## Ag6InGa8 (R-3, #148)
r2SCAN results
unscreened plasma energy of free electrons: 5.48 eV
least unscreened plasma energy over polarisations: 4.04 eV
lowest plasmon: 11.47 eV
plasmonic quality −ε1/ε2 at 633 nm: 0.93
sunlight absorbed by an opaque piece: 21 %
daylight through a 10 nm film: 15 %

## Sr2RhCu3Sn4 (P-4m2, #115)
r2SCAN results
unscreened plasma energy of free electrons: 4.90 eV
least unscreened plasma energy over polarisations: 2.16 eV
lowest plasmon: 12.35 eV
plasmonic quality −ε1/ε2 at 633 nm: 0.84
sunlight absorbed by an opaque piece: 36 %
daylight through a 10 nm film: 43 %

## RhPt3In2 (Pmc21, #26)
r2SCAN results
unscreened plasma energy of free electrons: 3.13 eV
least unscreened plasma energy over polarisations: 2.48 eV
plasmonic quality −ε1/ε2 at 633 nm: 0.25
sunlight absorbed by an opaque piece: 37 %
daylight through a 10 nm film: 22 %
width of hyperbolic range: 0.00 eV

## Zr4GaC3 (P63/mmc, #194)
r2SCAN results
unscreened plasma energy of free electrons: 3.24 eV
least unscreened plasma energy over polarisations: 1.63 eV
sunlight absorbed by an opaque piece: 49 %
daylight through a 10 nm film: 27 %
mean interband ε2 from 800 to 2500 nm: 24

## Ti2MoAl3 (Cmmm, #65)
r2SCAN results
unscreened plasma energy of free electrons: 4.51 eV
least unscreened plasma energy over polarisations: 3.81 eV
lowest plasmon: 16.89 eV
sunlight absorbed by an opaque piece: 41 %
daylight through a 10 nm film: 23 %
width of hyperbolic range: 0.00 eV

## MgNi2Ge2 (I4/mmm, #139)
r2SCAN results
unscreened plasma energy of free electrons: 5.48 eV
least unscreened plasma energy over polarisations: 5.22 eV
lowest plasmon: 16.34 eV
plasmonic quality −ε1/ε2 at 633 nm: 0.64
sunlight absorbed by an opaque piece: 37 %
daylight through a 10 nm film: 40 %

## CaMg2In5 (I4/mmm, #139)
r2SCAN results
unscreened plasma energy of free electrons: 6.99 eV
least unscreened plasma energy over polarisations: 6.20 eV
lowest plasmon: 11.48 eV
plasmonic quality −ε1/ε2 at 633 nm: 1.4
sunlight absorbed by an opaque piece: 17 %
daylight through a 10 nm film: 18 %

## BaLaMn2O6 (P4/mmm, #123)
r2SCAN+U results
unscreened plasma energy of free electrons: 3.52 eV
lowest plasmon: 10.90 eV
sunlight absorbed by an opaque piece: 69 %
daylight through a 10 nm film: 79 %
width of hyperbolic range: 0.00 eV
mean interband ε2 from 800 to 2500 nm: 2.9

## C15 LaOs2
r2SCAN results
unscreened plasma energy of free electrons: 4.20 eV
lowest plasmon: 13.32 eV
plasmonic quality −ε1/ε2 at 633 nm: 0.63
sunlight absorbed by an opaque piece: 32 %
daylight through a 10 nm film: 17 %
mean interband ε2 from 800 to 2500 nm: 61

## CeOs2B2 (Fddd, #70)
r2SCAN results
unscreened plasma energy of free electrons: 2.50 eV
least unscreened plasma energy over polarisations: 1.94 eV
lowest plasmon: 17.61 eV
sunlight absorbed by an opaque piece: 48 %
daylight through a 10 nm film: 22 %
width of hyperbolic range: 0.00 eV

## MgNi6Si4 (P-6m2, #187)
r2SCAN results
unscreened plasma energy of free electrons: 3.92 eV
least unscreened plasma energy over polarisations: 3.66 eV
lowest plasmon: 19.00 eV
sunlight absorbed by an opaque piece: 43 %
daylight through a 10 nm film: 24 %
width of hyperbolic range: 0.00 eV

## MgHf2Zr3 (P4/mmm, #123)
r2SCAN results
unscreened plasma energy of free electrons: 3.91 eV
least unscreened plasma energy over polarisations: 2.97 eV
lowest plasmon: 16.04 eV
plasmonic quality −ε1/ε2 at 633 nm: 0.21
sunlight absorbed by an opaque piece: 38 %
daylight through a 10 nm film: 23 %